{"formula": "chalcopyrite AgInSe2", "sg": "I-42d", "case": "(110) surface, 8.8 Å film", "xc": "r²SCAN", "electron affinity [eV]": 4.45}
{"formula": "ZrSn₂Se₅S", "case": "sheet", "xc": "r²SCAN", "energy of formation [eV/atom]": -0.78}
{"formula": "CoPd", "sg": "R-3m", "case": "(10-10) surface, 5.3 Å film", "xc": "GGA-PBEsol", "work function [eV]": 4.76}
{"formula": "InGaAsSb", "sg": "Pmm2, #25", "case": "(010)-oriented surface, d_slab = 11.0 Å", "xc": "SevenNet-l3i5+D3(BJ) (machine-learned potential)", "surface energy [J/m2]": 0.61}